| Compound | Space group | Functional | Remark | Result |
|---|---|---|---|---|
| CrLuC2 | Pnma | r²SCAN | - | modulus of rigidity 113.3 GPa; Young modulus 283 GPa |
| tetragonal potassium azide | - | r2SCAN+rVV10 | - | net spin moment 0.0 μ_B/atom |
| SrCaPt | Pnma | r²SCAN | - | average volume per atom 28 Å3/atom |
| Tb3InSb4 | Pm-3m | r2SCAN+rVV10 | - | average volume per atom 30 Å3/atom |
| HfNaRbF6 | Pna21 | r²SCAN | - | density ρ 4.34 g/cm^3; energy relative to competing phases 7 meV per atom; atomisation energy per atom 5.17 eV/atom |
| ZrCu2Tl2Se4 | C2/m | r²SCAN | - | net spin moment 0.0 μ_B/atom |
| KNaB2O4 | C2 | r²SCAN | without LO-TO splitting | highest Γ-point phonon frequency 1564 cm⁻¹ |
| Zn2MoO4F2 | C2 | r2SCAN+rVV10 | - | net spin moment 0.0 μ_B/atom |
| Ag3KSe2 | C2/m | r2SCAN+rVV10, averaged at 300 K | - | average hole effective mass 0.75 m_e |
| kyawthuite (bismuth antimonate) | - | r²SCAN | - | mh* along the heaviest direction 9.99 m_e; separation ΔE between the top valence band and the next lower band at the hole band edge 0.26 eV; minimum energy separation to the next conduction band for states near the CBM 0.74 eV; minimum splitting between the top two valence bands near the VBM 0.10 eV |
| GaInPS | P-3m1 | r2SCAN+rVV10 | - | m*_DOS,e 0.15 m_e; electron effective mass in the lightest direction 0.10 m_e; electron effective mass in the heaviest direction 0.20 m_e; energy separation to the next conduction band at the CBM 1.05 eV; m*_DOS,h 1.68 m_e; mh* along the lightest direction 0.16 m_e |
| SnAuLi | Pnma | a learned potential, quasi-harmonic to first order, on a structure that the potential relaxed and DFT didn't | - | mean linear thermal expansivity at room temperature calculated with a machine-learned force field (MLFF) 23.1 10⁻⁶/K; Grüneisen parameter γ at room temperature (MLIP) 2.13; MLIP-predicted isochoric thermal pressure coefficient at room temperature 4.39 MPa/K; linear thermal expansion coefficient along the a axis at room temperature from a machine-learning potential 35.7 10⁻⁶/K; MLIP-predicted axial thermal expansion coefficient αb at room temperature 2.0 10⁻⁶/K; coefficient of linear thermal expansion parallel to c at room temperature (machine learning force field) 31.5 10⁻⁶/K |
| Zn2LiNaSb2 | P-4m2 | r2SCAN+rVV10 | - | net spin moment 0.0 μ_B/atom |
| InAlTe2 | R3m | a calculation of effective masses (r2SCAN on HSE06+D3's structure, without spin-orbit coupling) | - | mh* along the lightest direction 0.12 m_e; mh* along the heaviest direction 0.96 m_e; separation ΔE between the top valence band and the next lower band at the hole band edge 0.82 eV; minimum energy separation to the next conduction band for states near the CBM 0.95 eV; minimum splitting between the top two valence bands near the VBM 0.73 eV; average effective mass of the heavier carrier (r2SCAN) 0.30 m_e |
| CaPd2I6 | C2/m | r2SCAN+rVV10 | - | average volume per atom 35 Å3/atom |
| boron orthophosphate (BPO4) | Pc | PBE0 | - | theoretical energy band gap 9.9 eV |